First-principles data

- gaseous SbMe2(SMe): PBE0-D3(BJ) molecular dipole 1.29 D, HOMO eigenvalue -6.39 eV, calculated frontier orbital energy gap 5.63 eV, ZPVE 292.3 kJ/mol, standard absolute molar entropy, 298 K 414 J/(mol K), harmonic frequency of the strongest IR band 3059 cm⁻¹
- gaseous HfCl3(Me-amd), name: trichloro(N,N'-dimethylacetamidinato)hafnium: ωB97M-V without VV10//ωB97X-D3(BJ) μ_tot 7.08 D
- gaseous BCl2I: ωB97X-D3(BJ) μ_tot 0.08 D
- gaseous Fe(acnac)2, acnac: 4-methylamino-3-penten-2-onato: PBE0-D3(BJ) molecular dipole 2.91 D, HOMO eigenvalue -5.03 eV, calculated frontier orbital energy gap 4.38 eV, ZPVE 804.4 kJ/mol, standard absolute molar entropy, 298 K 631 J/(mol K), harmonic frequency of the strongest IR band 1569 cm⁻¹
- gaseous Al(MeCp)(CH3)2: PBE0-D3(BJ) magnitude of the electric dipole moment, μ 1.23 D, energy of the highest occupied molecular orbital (HOMO) -6.07 eV, calculated HOMO-LUMO gap (E_LUMO − E_HOMO) 5.72 eV, zero-point vibrational energy 479.1 kJ/mol, S⦵ at 298 K 443 J/(mol K)
- an isolated pair of neutral S and Ba atoms, lowest electronic state found, positive if the Ba end is positive: scalar-relativistic r2SCAN μ(R = 2 Å) 5.44 D, μ(R = 2.2 Å) 7.71 D
- gaseous Ta(NtBu)(NMe2)3, name: (tert-butylimido)tris(dimethylamido)tantalum: ωB97M-V without VV10//ωB97X-D3(BJ) μ_tot 1.47 D
- gaseous ZnMe(NiPr2), name: (diisopropylamido)(methyl)zinc: ωB97M-V without VV10//ωB97X-D3(BJ) μ_tot 0.32 D
- gaseous Ta(C5H15N2Si)2(C6F5N)Cl (C5H15N2Si has SMILES CN(C)[N-][Si](C)(C)C, C6F5N has SMILES [N-2]c1c(F)c(F)c(F)c(F)c1F), from the crystal with space group P21/c, 4 formula units per primitive cell: rev-vdW-DF2 total dipole moment μ_tot 9.03 D, average Ta-Cl bond distance 2.379 Å, average Ta-N bond distance 2.085 Å
- gaseous BiMe2Cl: PBE0-D3(BJ) molecular dipole 3.56 D, HOMO eigenvalue -7.16 eV, calculated frontier orbital energy gap 5.76 eV, ZPVE 190.7 kJ/mol, standard absolute molar entropy, 298 K 372 J/(mol K), harmonic frequency of the strongest IR band 319 cm⁻¹
- Ar–Ru pair (neutral atoms, isolated), lowest electronic state found, positive if the Ru end is positive: scalar-relativistic r2SCAN μ(R = 2 Å) -0.15 D, μ(R = 2.2 Å) -2.92 D, μ(R = 2.4 Å) -2.46 D, μ(R = 2.6 Å) -1.98 D, μ(R = 2.8 Å) -1.52 D, μ(R = 3 Å) -1.13 D
- gaseous Hf2(C5H12N3)6Cl2 (C5H12N3 has SMILES CN(C)C(=[N-])N(C)C), from the crystal with space group P-1, 1 formula unit per primitive cell: rev-vdW-DF2 total dipole moment μ_tot 0.00 D, average Hf-Cl bond distance 2.509 Å, average Hf-N bond distance 2.082 Å, mean bridged Hf-Hf distance 3.386 Å